Relaxed structures from a DFT study of these cases:
- the reaction Zr(CH3COO)3* + F* + CH3COOH(g) → Zr(CH3COO)4* + HF(g) at the added Zr atom (originally bonded to 6 F) on β-ZrF4(100) with one added ZrF4 unit
- the reaction Zr(CH3COO)4* → Zr(CH3COO)4(g) at the added Zr atom (originally bonded to 6 F) on β-ZrF4(100) with one added ZrF4 unit
- the reaction Zr* + 4 F* → ZrF4(g) at the added Zr atom (originally bonded to 6 F) on β-ZrF4(100) with one added ZrF4 unit
- the reaction Zr* + 4 F* + 4 CH3COOH(g) → Zr(CH3COO)4(g) + 4 HF(g) at the added Zr atom (originally bonded to 6 F) on β-ZrF4(100) with one added ZrF4 unit
- the etch reaction ZrF4(s) + 4 CH3COOH(g) → Zr(CH3COO)4(g) + 4 HF(g) of bulk ZrF4 (C2/c)
- the added Zr atom (originally bonded to 6 F) carrying 3 CH3COO (the surface has 3 F fewer) on β-ZrF4(100) with one added ZrF4 unit
- the added Zr atom (originally bonded to 6 F) carrying 4 CH3COO (the surface has 4 F fewer) on β-ZrF4(100) with one added ZrF4 unit

They can include metastable forms and reference structures, such as a clean host or a free molecule. Learned potentials proposed many of the starting structures, and made any amorphous part.

A slab (C8F128H12O8Zr33), relaxed in r2SCAN+rVV10 with the first 54 atoms held:
189
Lattice="12.5928 0 0 3.1541 12.1914 0 0 0 35" pbc="T T F"
F 8.293 0.229 6.013
F 3.203 1.425 6
F 3.574 6.325 6.014
F 11.076 7.521 6
F 10.513 4.226 6.604
F 6.764 6.041 6.618
F 5.794 10.322 6.604
F 14.638 12.137 6.617
F 1.495 4.386 6.896
F 9.369 10.482 6.896
F 5.878 0.895 7.079
F 13.751 6.991 7.079
F 4.005 3.724 7.285
F 11.879 9.819 7.285
Zr 4.113 1.719 7.613
Zr 2.83 5.574 7.57
Zr 11.987 7.815 7.613
Zr 10.704 11.67 7.57
F 10.845 2.102 8.087
F 6.126 8.197 8.088
F 8.74 5.354 8.188
F 4.021 11.45 8.188
F 11.486 5.972 8.32
F 6.767 12.068 8.32
F 4.787 5.819 8.4
F 12.66 11.915 8.4
Zr 11.532 0.152 8.48
Zr 10.416 4.125 8.471
Zr 6.812 6.248 8.48
Zr 5.697 10.221 8.471
F 7.436 0.999 9.049
F 2.662 2.151 9
F 2.717 7.094 9.049
F 10.536 8.247 9.001
F 0.376 1.393 9.327
F 5.309 2.244 9.284
F 8.855 3.015 9.265
F 12.305 3.808 9.312
F 6.688 4.335 9.289
F 8.249 7.488 9.327
F 13.182 8.34 9.285
F 4.135 9.111 9.265
F 7.586 9.904 9.312
F 14.561 10.431 9.289
F 2.225 4.56 9.396
F 10.1 10.656 9.396
F 10.72 0.757 10.428
Zr 7.088 2.545 10.386
Zr 1.327 2.974 10.4
F 10.132 5.055 10.414
F 6.001 6.853 10.428
Zr 2.369 8.641 10.386
Zr 9.201 9.069 10.4
F 5.413 11.15 10.414
F 6.19 0.953 11.424
F 1.841 1.192 11.446
F 11.027 9.469 11.399
F 8.634 1.631 11.502
F 3.094 3.348 11.488
F 8.037 4.039 11.469
F 13.386 4.646 11.546
F 14.048 7.073 11.461
F 9.719 7.298 11.466
F 3.914 7.723 11.495
F 3.318 10.132 11.477
F 12.29 2.449 11.56
F 5.628 3.475 11.565
F 7.564 8.549 11.558
F 13.507 9.581 11.553
F 8.695 10.729 11.557
F 12.22 0.083 12.347
Zr 9.385 5.385 12.337
F 7.493 6.173 12.336
Zr 4.67 11.485 12.349
Zr 10.613 1.462 12.366
F 10.308 3.484 12.354
Zr 5.883 7.554 12.364
F 5.579 9.576 12.377
F 5.09 5.686 12.777
F 11.379 5.695 12.803
F 6.677 11.782 12.769
F 12.982 11.786 12.791
F 4.576 1.786 13.145
F 2.685 5.185 13.122
Zr 12.16 9.908 13.123
F 10.591 11.341 13.104
Zr 4.282 3.813 13.175
Zr 13.396 5.983 13.186
F 12.457 7.893 13.244
Zr 8.688 12.111 13.154
F 10.347 8.973 13.714
F 6.88 1.33 13.938
F 2.198 7.373 13.945
F 1.508 0.644 13.964
F 9.324 1.82 14.005
F 2.633 2.834 14.042
F 13.078 4.036 14.03
F 8.683 4.281 14.023
F 9.323 6.688 14.001
F 4.605 7.896 14.006
F 7.128 7.939 14.037
F 14.105 9.763 14.049
F 8.348 10.246 14.05
F 11.812 1.843 14.056
F 6.186 3.656 14.094
F 3.96 10.409 14.059
Zr 7.83 2.734 15.128
F 4.084 4.563 15.116
Zr 8.893 8.446 15.052
Zr 3.081 8.824 15.121
F 11.945 10.535 15.09
F 4.893 0.274 15.158
Zr 0.951 2.298 15.159
F 12.835 6.226 15.153
F 10.829 7.689 15.739
F 8.145 0.784 16.031
F 7.29 9.35 16.112
F 0.248 0.652 16.21
F 2.682 1.429 16.224
F 7.42 4.466 16.245
F 3.454 7.003 16.203
F 13.898 8.303 16.194
F 9.781 9.919 16.246
F 1.852 3.815 16.313
F 4.844 9.097 16.287
F 6.149 2.298 16.359
F 12.072 3.066 16.383
F 2.692 10.353 16.44
F 9.403 2.931 16.452
F 8.245 7.046 16.451
Zr 3.287 5.119 17.044
Zr 11.258 11.196 17.026
Zr 4.549 1.188 17.075
F 5.35 5.508 17.08
Zr 12.333 7.254 17.07
F 13.258 11.658 17.061
F 11.455 5.442 17.279
F 4.056 3.186 17.448
F 14.03 6.007 17.38
F 12.1 9.377 17.444
F 6.736 11.519 17.416
F 9.377 12.115 17.386
Zr 6.195 9.599 17.832
Zr 7.241 5.749 17.866
Zr 15.26 11.856 17.949
F 9.137 4.991 18.006
Zr 10.754 3.554 18.081
F 6.074 7.584 18.116
F 10.433 7.674 18.111
F 11.077 1.473 18.151
F 4.375 10.457 18.286
F 8.201 9.166 18.378
F 0.826 0.699 18.88
F 3.469 5.382 18.911
F 4.584 1.145 18.981
O 11.568 12.103 18.962
F 12.328 3.797 19.118
O 12.926 7.51 19.067
F 6.689 4.509 19.178
O 10.329 10.337 19.17
F 8.055 6.886 19.415
F 14.434 10.905 19.406
F 9.695 3.094 19.606
C 10.927 11.325 19.724
Zr 9.575 8.283 19.835
O 6.325 9.949 19.904
O 10.413 6.201 20.233
C 12.718 8.079 20.18
O 11.596 8.539 20.539
H 14.501 9.032 20.723
C 7.2 10.232 20.785
H 4.002 0.116 21.03
O 8.258 9.569 20.958
H 14.476 7.302 21.066
C 13.882 8.214 21.1
C 10.886 11.597 21.181
H 7.242 0.372 21.322
C 9.922 6.22 21.395
H 11.911 11.702 21.538
C 6.938 11.425 21.639
H 10.36 10.825 21.732
O 9.369 7.313 21.775
H 9.177 4.329 21.876
H 5.882 11.475 21.898
H 13.558 8.445 22.111
H 10.895 4.501 22.157
C 9.939 5.013 22.259
H 7.568 11.424 22.524
H 9.724 5.266 23.294

A slab (C8F128H12O8Zr33), relaxed in r2SCAN+rVV10 with the first 54 atoms held:
189
Lattice="12.5928 0 0 3.1541 12.1914 0 0 0 35" pbc="T T F"
F 8.293 0.229 6.013
F 3.203 1.425 6
F 3.574 6.325 6.014
F 11.076 7.521 6
F 10.513 4.226 6.604
F 6.764 6.041 6.618
F 5.794 10.322 6.604
F 14.638 12.137 6.617
F 1.495 4.386 6.896
F 9.369 10.482 6.896
F 5.878 0.895 7.079
F 13.751 6.991 7.079
F 4.005 3.724 7.285
F 11.879 9.819 7.285
Zr 4.113 1.719 7.613
Zr 2.83 5.574 7.57
Zr 11.987 7.815 7.613
Zr 10.704 11.67 7.57
F 10.845 2.102 8.087
F 6.126 8.197 8.088
F 8.74 5.354 8.188
F 4.021 11.45 8.188
F 11.486 5.972 8.32
F 6.767 12.068 8.32
F 4.787 5.819 8.4
F 12.66 11.915 8.4
Zr 11.532 0.152 8.48
Zr 10.416 4.125 8.471
Zr 6.812 6.248 8.48
Zr 5.697 10.221 8.471
F 7.436 0.999 9.049
F 2.662 2.151 9
F 2.717 7.094 9.049
F 10.536 8.247 9.001
F 0.376 1.393 9.327
F 5.309 2.244 9.284
F 8.855 3.015 9.265
F 12.305 3.808 9.312
F 6.688 4.335 9.289
F 8.249 7.488 9.327
F 13.182 8.34 9.285
F 4.135 9.111 9.265
F 7.586 9.904 9.312
F 14.561 10.431 9.289
F 2.225 4.56 9.396
F 10.1 10.656 9.396
F 10.72 0.757 10.428
Zr 7.088 2.545 10.386
Zr 1.327 2.974 10.4
F 10.132 5.055 10.414
F 6.001 6.853 10.428
Zr 2.369 8.641 10.386
Zr 9.201 9.069 10.4
F 5.413 11.15 10.414
F 6.198 0.96 11.444
F 1.839 1.187 11.444
F 11.019 9.457 11.409
F 8.635 1.633 11.497
F 3.092 3.34 11.491
F 8.033 4.04 11.468
F 14.059 7.078 11.468
F 9.719 7.299 11.46
F 3.919 7.727 11.497
F 13.502 9.588 11.542
F 3.315 10.133 11.481
F 12.292 2.449 11.558
F 5.62 3.479 11.554
F 13.39 4.647 11.55
F 7.564 8.55 11.563
F 8.69 10.733 11.552
F 10.308 3.486 12.345
Zr 9.387 5.388 12.333
F 7.493 6.177 12.338
F 12.219 0.086 12.356
Zr 10.615 1.466 12.362
Zr 5.883 7.555 12.37
F 5.578 9.578 12.383
Zr 4.668 11.485 12.353
F 5.093 5.688 12.786
F 11.383 5.697 12.798
F 6.677 11.783 12.772
F 12.985 11.787 12.78
F 2.688 5.184 13.121
Zr 12.17 9.91 13.113
F 10.59 11.329 13.084
F 4.59 1.783 13.159
Zr 4.284 3.81 13.173
Zr 13.399 5.986 13.196
F 12.468 7.896 13.231
Zr 8.685 12.1 13.162
F 10.393 8.981 13.779
F 1.508 0.651 13.957
F 6.882 1.277 14.001
F 9.313 1.816 13.989
F 2.64 2.829 14.047
F 13.084 4.043 14.036
F 8.693 4.291 14.015
F 9.327 6.704 13.981
F 2.202 7.366 13.973
F 4.604 7.907 14.017
F 8.351 10.226 14.047
F 11.806 1.868 14.052
F 6.206 3.636 14.063
F 7.12 7.94 14.054
F 14.108 9.756 14.052
F 3.96 10.415 14.074
Zr 7.838 2.743 15.121
F 4.099 4.561 15.108
Zr 8.89 8.432 15.07
Zr 3.088 8.83 15.147
F 11.984 10.612 15.069
F 4.864 0.246 15.164
Zr 0.95 2.301 15.16
F 12.802 6.24 15.153
F 10.766 7.64 15.804
F 8.217 0.858 16.105
F 0.198 0.649 16.157
F 2.658 1.402 16.241
F 7.405 4.461 16.216
F 3.471 7.009 16.22
F 13.907 8.293 16.204
F 7.344 9.329 16.186
F 9.8 9.937 16.233
F 6.14 2.293 16.341
F 1.859 3.817 16.297
F 4.852 9.109 16.327
F 9.445 2.991 16.398
F 12.094 3.086 16.411
F 8.249 7.012 16.441
F 15.268 10.356 16.475
Zr 3.282 5.118 17.042
Zr 11.277 11.21 16.973
Zr 4.546 1.186 17.073
F 5.337 5.477 17.085
Zr 12.322 7.268 17.092
F 13.24 11.653 17.214
F 11.453 5.464 17.337
F 4.037 3.179 17.43
F 14.023 6.004 17.369
F 12.063 9.351 17.364
F 9.41 12.12 17.365
F 6.794 11.509 17.495
Zr 7.237 5.718 17.855
Zr 6.207 9.591 17.891
F 9.137 4.984 17.971
F 6.129 7.553 18.037
Zr 15.313 11.907 17.96
F 11.076 1.492 18.142
Zr 10.746 3.568 18.085
F 10.376 7.789 18.221
F 4.438 10.599 18.248
F 8.189 9.262 18.559
F 0.88 0.844 18.771
F 3.455 5.372 18.911
F 4.665 1.194 18.97
O 11.208 11.279 19.008
F 6.696 4.421 19.121
O 12.93 7.535 19.054
F 12.269 3.779 19.2
F 8.04 6.797 19.43
F 9.591 3.027 19.524
F 14.581 11.018 19.497
Zr 9.513 8.184 20.011
O 6.014 9.533 19.956
C 10.494 11.295 20.069
O 10.453 6.083 20.153
C 12.718 8.076 20.185
H 6.564 1.01 20.411
O 9.814 10.307 20.421
O 11.591 8.471 20.578
H 14.407 9.175 20.749
H 8.279 0.874 20.787
C 7.322 0.361 20.863
H 1.997 7.426 20.942
C 13.902 8.26 21.072
C 6.637 9.363 21.064
O 7.764 8.847 21.177
C 10.092 6.009 21.359
H 7.041 0.164 21.894
H 9.458 4.089 21.887
H 11.201 4.277 21.862
O 9.525 7.046 21.86
H 13.593 8.372 22.108
C 10.273 4.768 22.152
H 5.807 10.925 22.213
H 4.917 9.419 22.308
C 5.922 9.842 22.287
H 10.238 4.977 23.218
H 6.472 9.582 23.186

A slab (C8F128H12O8Zr33), relaxed in r2SCAN+rVV10 with the first 54 atoms held:
189
Lattice="12.5928 0 0 3.1541 12.1914 0 0 0 35" pbc="T T F"
F 8.293 0.229 6.013
F 3.203 1.425 6
F 3.574 6.325 6.014
F 11.076 7.521 6
F 10.513 4.226 6.604
F 6.764 6.041 6.618
F 5.794 10.322 6.604
F 14.638 12.137 6.617
F 1.495 4.386 6.896
F 9.369 10.482 6.896
F 5.878 0.895 7.079
F 13.751 6.991 7.079
F 4.005 3.724 7.285
F 11.879 9.819 7.285
Zr 4.113 1.719 7.613
Zr 2.83 5.574 7.57
Zr 11.987 7.815 7.613
Zr 10.704 11.67 7.57
F 10.845 2.102 8.087
F 6.126 8.197 8.088
F 8.74 5.354 8.188
F 4.021 11.45 8.188
F 11.486 5.972 8.32
F 6.767 12.068 8.32
F 4.787 5.819 8.4
F 12.66 11.915 8.4
Zr 11.532 0.152 8.48
Zr 10.416 4.125 8.471
Zr 6.812 6.248 8.48
Zr 5.697 10.221 8.471
F 7.436 0.999 9.049
F 2.662 2.151 9
F 2.717 7.094 9.049
F 10.536 8.247 9.001
F 0.376 1.393 9.327
F 5.309 2.244 9.284
F 8.855 3.015 9.265
F 12.305 3.808 9.312
F 6.688 4.335 9.289
F 8.249 7.488 9.327
F 13.182 8.34 9.285
F 4.135 9.111 9.265
F 7.586 9.904 9.312
F 14.561 10.431 9.289
F 2.225 4.56 9.396
F 10.1 10.656 9.396
F 10.72 0.757 10.428
Zr 7.088 2.545 10.386
Zr 1.327 2.974 10.4
F 10.132 5.055 10.414
F 6.001 6.853 10.428
Zr 2.369 8.641 10.386
Zr 9.201 9.069 10.4
F 5.413 11.15 10.414
F 6.173 0.964 11.434
F 11.008 9.484 11.426
F 1.837 1.194 11.457
F 8.631 1.619 11.497
F 3.115 3.348 11.463
F 8.039 4.024 11.478
F 14.071 7.066 11.459
F 9.728 7.305 11.462
F 3.92 7.726 11.496
F 13.504 9.595 11.54
F 3.322 10.126 11.479
F 8.701 10.748 11.536
F 12.287 2.448 11.553
F 5.625 3.471 11.566
F 13.402 4.629 11.569
F 7.566 8.554 11.563
F 12.219 0.077 12.342
F 10.307 3.483 12.347
Zr 9.39 5.393 12.335
F 7.502 6.171 12.304
Zr 10.612 1.462 12.357
Zr 5.88 7.552 12.369
F 5.588 9.579 12.389
Zr 4.669 11.474 12.352
F 5.098 5.686 12.793
F 11.386 5.692 12.78
F 6.679 11.8 12.764
F 12.978 11.791 12.798
F 2.698 5.204 13.123
Zr 12.173 9.907 13.132
F 4.578 1.789 13.223
Zr 4.277 3.812 13.161
Zr 13.395 5.997 13.195
F 12.46 7.896 13.162
F 10.588 11.328 13.155
Zr 8.692 12.1 13.156
F 10.406 8.966 13.801
F 6.903 1.351 13.899
F 2.56 2.844 13.932
F 1.502 0.608 13.978
F 9.341 1.831 14.003
F 11.836 1.843 14.036
F 8.7 4.298 14.026
F 9.339 6.708 13.992
F 2.178 7.37 13.989
F 4.588 7.904 14.016
F 7.112 7.872 14.035
F 14.109 9.746 14.044
F 8.322 10.188 13.965
F 6.198 3.677 14.074
F 13.07 4.098 14.096
F 3.956 10.396 14.07
Zr 0.971 2.284 15.127
Zr 7.824 2.746 15.099
F 4.064 4.483 15.127
F 12.731 6.349 15.119
Zr 8.863 8.456 15.063
F 12.01 10.532 15.118
F 5.005 0.196 15.176
Zr 3.079 8.826 15.165
F 10.686 7.717 15.918
F 8.151 0.797 16.014
F 7.228 9.313 16.04
F 2.773 1.443 16.094
F 7.392 4.478 16.217
F 3.429 6.952 16.199
F 9.741 10.039 16.161
F 0.304 0.699 16.285
F 6.151 2.293 16.338
F 12.033 3.042 16.316
F 1.849 3.733 16.339
F 13.886 8.342 16.255
F 9.401 2.922 16.435
F 4.78 9.057 16.369
F 15.268 10.411 16.437
F 8.244 7.029 16.463
Zr 11.247 11.209 16.988
Zr 4.563 1.169 17.075
Zr 3.261 5.08 17.051
F 11.406 5.407 17.107
F 5.32 5.475 17.138
Zr 12.315 7.255 17.11
F 13.232 11.688 17.167
F 13.971 5.926 17.271
F 6.69 11.55 17.329
F 4.056 3.165 17.478
F 11.939 9.344 17.476
F 9.427 12.145 17.476
Zr 7.243 5.746 17.842
Zr 6.237 9.616 17.865
Zr 10.83 3.595 17.98
F 9.124 4.871 17.965
Zr 15.271 11.877 17.998
F 6.161 7.559 18.096
F 10.993 1.544 18.21
F 8.147 9.444 18.291
F 4.394 10.593 18.293
F 10.619 7.418 18.431
F 12.475 3.857 18.89
F 3.37 5.381 18.92
F 0.726 0.803 18.969
F 4.518 1.116 18.973
O 13.18 7.527 18.982
O 11.383 11.456 19.056
F 6.746 4.501 19.193
F 8.179 6.782 19.395
F 14.461 10.924 19.459
O 9.973 3.377 19.927
O 6.268 9.741 19.95
O 10.455 9.697 19.997
C 11.155 10.733 20.077
C 13.041 7.68 20.238
O 10.303 5.528 20.259
Zr 9.809 7.698 20.354
C 9.794 4.431 20.622
H 14.758 8.805 20.699
H 2.399 7.063 20.766
O 11.935 7.684 20.831
C 7.24 9.821 20.784
O 8.103 8.932 20.932
C 14.298 7.866 21.019
H 7.739 11.849 20.95
H 12.843 11.047 21.279
C 11.76 11.167 21.368
H 8.42 0.041 21.512
H 7.915 4.58 21.526
C 7.315 11.072 21.596
C 8.934 4.328 21.835
H 6.318 11.412 21.871
H 14.096 7.889 22.086
H 8.927 3.307 22.207
F 9.686 7.311 22.221
H 11.379 10.582 22.201
H 7.947 10.935 22.469
H 9.247 5.038 22.595

A slab (C8F128H12O8Zr33), relaxed in r2SCAN+rVV10 with the first 54 atoms held:
189
Lattice="12.5928 0 0 3.1541 12.1914 0 0 0 35" pbc="T T F"
F 8.293 0.229 6.013
F 3.203 1.425 6
F 3.574 6.325 6.014
F 11.076 7.521 6
F 10.513 4.226 6.604
F 6.764 6.041 6.618
F 5.794 10.322 6.604
F 14.638 12.137 6.617
F 1.495 4.386 6.896
F 9.369 10.482 6.896
F 5.878 0.895 7.079
F 13.751 6.991 7.079
F 4.005 3.724 7.285
F 11.879 9.819 7.285
Zr 4.113 1.719 7.613
Zr 2.83 5.574 7.57
Zr 11.987 7.815 7.613
Zr 10.704 11.67 7.57
F 10.845 2.102 8.087
F 6.126 8.197 8.088
F 8.74 5.354 8.188
F 4.021 11.45 8.188
F 11.486 5.972 8.32
F 6.767 12.068 8.32
F 4.787 5.819 8.4
F 12.66 11.915 8.4
Zr 11.532 0.152 8.48
Zr 10.416 4.125 8.471
Zr 6.812 6.248 8.48
Zr 5.697 10.221 8.471
F 7.436 0.999 9.049
F 2.662 2.151 9
F 2.717 7.094 9.049
F 10.536 8.247 9.001
F 0.376 1.393 9.327
F 5.309 2.244 9.284
F 8.855 3.015 9.265
F 12.305 3.808 9.312
F 6.688 4.335 9.289
F 8.249 7.488 9.327
F 13.182 8.34 9.285
F 4.135 9.111 9.265
F 7.586 9.904 9.312
F 14.561 10.431 9.289
F 2.225 4.56 9.396
F 10.1 10.656 9.396
F 10.72 0.757 10.428
Zr 7.088 2.545 10.386
Zr 1.327 2.974 10.4
F 10.132 5.055 10.414
F 6.001 6.853 10.428
Zr 2.369 8.641 10.386
Zr 9.201 9.069 10.4
F 5.413 11.15 10.414
F 6.176 0.955 11.421
F 14.048 7.069 11.45
F 11.024 9.479 11.402
F 1.843 1.195 11.462
F 8.63 1.626 11.503
F 3.104 3.353 11.476
F 8.038 4.034 11.471
F 13.395 4.641 11.548
F 9.722 7.299 11.465
F 3.916 7.72 11.496
F 3.325 10.124 11.477
F 12.29 2.448 11.56
F 5.628 3.472 11.567
F 7.565 8.547 11.559
F 13.51 9.584 11.555
F 8.695 10.732 11.557
F 12.224 0.075 12.326
Zr 9.387 5.388 12.337
F 7.495 6.171 12.331
Zr 4.671 11.478 12.348
Zr 10.611 1.459 12.361
F 10.308 3.481 12.351
Zr 5.882 7.553 12.367
F 5.588 9.577 12.378
F 5.09 5.685 12.786
F 11.382 5.693 12.789
F 6.676 11.792 12.779
F 12.981 11.788 12.793
F 2.688 5.194 13.136
Zr 12.159 9.911 13.13
F 10.591 11.347 13.118
F 4.576 1.787 13.181
Zr 4.28 3.812 13.169
Zr 13.395 5.993 13.18
F 12.444 7.897 13.215
Zr 8.692 12.111 13.156
F 10.342 8.982 13.717
F 6.897 1.359 13.895
F 2.191 7.4 13.922
F 1.492 0.605 13.995
F 9.341 1.825 14.016
F 11.829 1.801 14.042
F 2.593 2.825 13.979
F 13.071 4.049 14.029
F 8.695 4.282 14.023
F 9.334 6.692 14.003
F 4.607 7.901 14.012
F 7.13 7.919 14.037
F 8.331 10.236 14.034
F 6.186 3.668 14.086
F 14.09 9.768 14.054
F 3.957 10.393 14.053
Zr 0.958 2.292 15.128
Zr 7.827 2.737 15.115
F 4.061 4.496 15.127
F 12.821 6.269 15.127
Zr 8.889 8.454 15.054
Zr 3.07 8.827 15.13
F 11.942 10.527 15.104
F 4.983 0.252 15.177
F 10.81 7.74 15.763
F 8.105 0.766 16.006
F 7.262 9.328 16.09
F 2.748 1.419 16.161
F 11.989 3.081 16.241
F 7.396 4.492 16.201
F 3.424 6.952 16.161
F 13.909 8.31 16.216
F 9.749 9.962 16.248
F 1.827 3.763 16.323
F 4.792 9.046 16.338
F 0.304 0.742 16.355
F 6.156 2.314 16.367
F 15.265 10.402 16.402
F 9.373 2.913 16.475
F 8.26 7.037 16.457
Zr 3.253 5.097 17.045
Zr 11.243 11.2 17.042
Zr 4.568 1.189 17.083
F 5.32 5.486 17.089
F 11.382 5.459 17.128
Zr 12.322 7.278 17.081
F 13.244 11.736 17.057
F 13.984 5.971 17.332
F 12.111 9.393 17.445
F 6.807 11.5 17.396
F 4.042 3.182 17.469
F 9.407 12.146 17.475
Zr 7.219 5.75 17.834
Zr 6.195 9.599 17.827
Zr 10.847 3.621 17.982
F 9.096 4.909 17.968
Zr 15.197 11.867 17.982
F 6.071 7.567 18.098
F 10.96 1.574 18.225
F 10.47 7.639 18.172
F 4.41 10.643 18.175
F 8.174 9.113 18.373
F 12.595 3.786 18.714
F 3.424 5.401 18.905
F 4.518 1.153 18.988
O 12.971 7.468 19.044
O 11.595 12.004 19.012
F 6.708 4.482 19.15
F 0.544 0.669 19.186
O 10.354 10.237 19.199
F 14.38 10.719 19.29
F 8.041 6.831 19.439
C 10.973 11.196 19.767
Zr 9.545 8.21 19.936
O 6.239 9.908 19.868
O 10.211 3.75 19.966
O 10.395 5.951 20.099
C 12.736 7.973 20.188
C 9.968 4.873 20.561
O 11.606 8.373 20.565
C 7.12 10.3 20.722
H 14.493 8.949 20.781
O 8.241 9.772 20.849
H 3.622 0.164 20.951
H 1.928 7.205 21.032
C 13.898 8.095 21.114
C 10.985 11.416 21.234
H 7.282 0.148 21.434
H 8.077 4.772 21.457
C 6.736 11.46 21.577
H 12.016 11.575 21.551
C 9.12 4.781 21.787
F 9.327 7.768 21.79
H 10.533 10.596 21.782
H 5.705 11.35 21.909
H 13.565 8.257 22.135
H 9.312 3.841 22.3
H 9.27 5.638 22.434
H 7.415 11.567 22.418
